Computed values

- initially clean a-Al2O3 after O → 2 F exchange at 9.9 O sites per nm², removal of one surface atom as AlF3(g), 1.11 nm² cell: HSE06//r2SCAN+rVV10 (remark: not checked against measurements; a rebuilt layer, which a real surface needn't reach; an upper bound; one patch of a glass that a learned potential made; the slab may be too thin) E_removal (easiest site found, any ligands from the surface) 2.63 eV
- amorphous InGaZnO4 of low density (5.24 g/cm³), O atom (bonded to 1 In and 2 Ga at 1.84 to 2.14 Å), defect-free, quenched sample 7: LAK on r2SCAN geometries (remark: such values missed their lab check; a learned potential made the glass) C_Q(¹⁷O) 4.84 MHz
- the gas-phase dissociative electron attachment e⁻ + MeOH → CH3⁻ + OH, parent molecule: methanol: B2GP-PLYP-D3(BJ)//ωB97X-D3(BJ) (remark: not checked against measurements) thermochemical onset at 0 K 3.84 eV
- zinc-blende AlAs, Al-site Sb (Sb_Al): HSE06 charge-state transition level (2+/+) referenced to the VBM 0.96 eV, charge-state transition level (2+/+) under the CBM 1.13 eV, charge-state transition level (+/0) referenced to the VBM 1.39 eV, charge-state transition level (+/0) under the CBM 0.70 eV
- gas-phase dissociation MoCl3(NEt2) → MoCl3 + NEt2: PBE0-D3(BJ)//ωB97X-D3(BJ) (remark: not checked against measurements) BDE(0 K) 2.85 eV
- Hf0.5Zr0.5O2 in the tetragonal P42/nmc phase with 12.5% tellurium substitution on the cation sublattice, stress-free, one quasi-random Hf14Zr14Te4O64 cell: r2SCAN (remark: the same calculation in r2SCAN+rVV10 missed its lab check; the tetragonal cell is distorted, and is tetragonal only on average; the cell is held, and may deform if free; functionals disagree widely) one third of the trace of the static dielectric tensor at fixed strain 31.5, minimum principal static dielectric constant (clamped, constant strain) 25.0, middle principal static relative permittivity at fixed strain 31.3, largest principal low-frequency dielectric constant, clamped (fixed strain) 38.2
- wurtzite AlN, Al-site Cd (Cd_Al), charge -1, no free-carrier scattering, 1e20 defects/cm³: r2SCAN + T-matrix and Boltzmann transport (remark: this method missed its lab check on dopants that give free carriers; the defect's scattering is probably a little low) mean defect scattering rate of 2 THz phonons 3.3 ns⁻¹, mean defect scattering rate of 3 THz phonons 160 ns⁻¹, mean defect scattering rate of 4 THz phonons 250 ns⁻¹, mean defect scattering rate of 6 THz phonons 62 ns⁻¹, mean defect scattering rate of 8 THz phonons 84 ns⁻¹, mean defect scattering rate of 12 THz phonons 100 ns⁻¹
- HCOOH(ads) on Mo(110) precovered with cyclopentadienyl (Cp) groups at 2.3 per nm², 1.75 nm² cell: rev-vdW-DF2 (remark: this method missed its lab check on clean surfaces; the clean surface's cell may differ in width) change in adsorbate binding energy from the clean surface (positive = weakened, negative = strengthened) 0.08 eV
- neutral K atom interacting with a neutral Tl atom in vacuum, lowest electronic state found, head-on collision, by centre-of-mass energy: scalar-relativistic r2SCAN (remark: not checked against measurements; lacks spin-orbit coupling, which matters here) minimum internuclear distance at a collision energy of 1 eV 2.393 Å, minimum internuclear distance at a collision energy of 3 eV 2.130 Å, minimum internuclear distance at a collision energy of 10 eV 1.791 Å, minimum internuclear distance at a collision energy of 30 eV 1.474 Å, minimum internuclear distance at a collision energy of 100 eV 1.146 Å
- rhombohedral TiBaO3, H interstitial (H_i): DD-RSH-CAM d_min(H–O), q = +1 0.95 Å, d_min(H–O), q = 0 0.95 Å
- gaseous PMe(NHtBu), name: (tert-butylamido)(methyl)phosphorus: ωB97M-V//ωB97X-D3(BJ) (remark: not checked against measurements) adiabatic electron affinity 0.48 eV
- oxygen vacancy in amorphous Ga–Zn–O (Ga:Zn = 2:1), 32 sampled sites that can trap electrons, Fermi level at the conduction band minimum: HSE06 (remark: a learned potential made the glass; not checked against measurements) share of sites most stable in charge state 0 94 %, share of sites most stable in charge state +2 6 %
- gaseous W(NH2)3⁻, triplet, anion of: triamidotungsten: ωB97X-D3(BJ) zero-point vibrational energy (ZPVE) 1.988 eV
- gas-phase reaction PH2F → PH + HF: ωB97M(2)//PBE0-D3(BJ) (remark: not checked against measurements) heat of reaction at 298 K (ΔH, negative if exothermic) 222.1 kJ/mol
- extra Mo atom in porous organosilicate dielectric (SiCOH) with 2 CH3 : 3 Si, charge 0, mean over cells: r2SCAN+rVV10 on r2SCAN geometries (remark: not checked against measurements; the glass is a bond-switching model; a saddle is unconfirmed) barrier for 10 Å migration out of its deepest site 2.57 eV
- zinc-blende GeSi [F-43m], Cd on Ge's site: HSE06 (remark: a charge may not be stable) zero-phonon line for electron capture in charge state 0 0.56 eV, reorganisation energy λ for electron capture by a centre of charge 0 0.13 eV, avg. phonon energy (e⁻ capture at q = 0) 40 meV, Huang–Rhys factor (lower bound) for electron capture in the 0 charge state 3.3, classical ΔE_b for nonradiative electron capture at charge 0 0.35 eV, luminescence peak if a centre of charge 0 captures an electron radiatively 0.43 eV